Simulation summary

Compound & Space group & Functional & Calculated density [g/cm3] & Average nearest-neighbor distance ⟨dNN⟩ [Å] & a [Å] & c lattice constant [Å] & Mean nearest-neighbour (NN) distance of lithium for a coordination number of 6 [Å] & Mean nearest-neighbour (NN) distance of sodium for a coordination number of 6 [Å] \\
\hline
NaLiNb2O6 (sodium lithium niobium oxide) & R3 & DFT (PBE) & 4.402 & 1.960 & 5.394 & 14.00 & 2.230 & 2.424 \\